Simulation summary

| formula | space group | case | functional | remark | result | expt. |
|---|---|---|---|---|---|---|
| CsN$_{12}$Si$_{6}$Ta$_{3}$ | P$\bar{6}$2m | - | r2SCAN | - | bulk modulus 109 GPa | - |
| (100) GaS$_{4}$Se$_{4}$Zr$_{4}$ surface | F$\bar{4}$3m | - | RPBE | on (100), nearest to Zr | energy of CO2's fragments side by side in RPBE 0.37 eV | - |
| tungsten silicide | C2/c | - | r2SCAN | - | bulk modulus 235 GPa | WSi2 (I4/mmm): bulk modulus 222 GPa |
| RhBe | Pm-3m | compare: elements | PBEsol | - | volume in PBEsol 10.43 Å³ per atom; formation energy in PBEsol -0.613 eV per atom | - |
| O$_{7}$OsY$_{3}$ | Cmcm | - | r2SCAN | - | largest atomic moment 1.37 μB; magnetisation 0.00 T; lead of parallel spins over the best other order -43 meV per magnetic atom | - |
| Ba$_{8}$Ca$_{8}$EuMo$_{8}$O$_{48}$Sr$_{7}$ | P1 | - | r2SCAN | - | formation energy -2.93 eV/atom | - |
| Ni$_{6}$O$_{9}$V$_{2}$ | R$\bar{3}$ | - | HSE06 | the magnetic order is undecided | magnetic moment 0.24 μB/atom | - |
| Ba$_{2}$S$_{4}$Sn | P2$_{1}$/c | - | HSE06 | - | calculated least direct gap 3.02 eV | - |
| (001) Au$_{6}$Mo$_{7}$Nb$_{4}$Si$_{20}$ surface | I4/mmm | another cut | r2SCAN | - | surface energy 1.21 J/m2 | - |
| Hg$_{3}$Ir$_{3}$Pd$_{2}$Te$_{6}$ | Cmcm | - | RPBE | on (001) | potential of zero charge in RPBE -0.19 V; double layer's capacitance in RPBE 15.0 μF/cm² | - |
| FrLi3Al8Sb4Te8 | P1 | - | r2SCAN+D4 | - | bulk modulus 37 GPa | - |
| (001) Li$_{8}$P$_{2}$Se surface | Immm | - | r2SCAN | - | surface energy 0.56 J/m2 | - |
| TiCoSi | Pnma | - | PBEsol | - | bulk modulus 198 GPa | - |
| (110) ordered OsSn$_{0.5}$Si$_{1.5}$ surface | C222$_{1}$ | - | r2SCAN | may be polar | surface energy 1.30 J/m2 | - |
| As$_{2}$C$_{2}$Hf$_{3}$ | R$\bar{3}$m | - | r2SCAN | - | volume 15.2 Å³/atom | - |
| CsCu$_{2}$NbS$_{2}$Se$_{2}$ | Cc | - | r2SCAN+rVV10 | - | density 4.61 g/cm³; energy above competing phases 1 meV/atom; cohesive energy 4.37 eV/atom | - |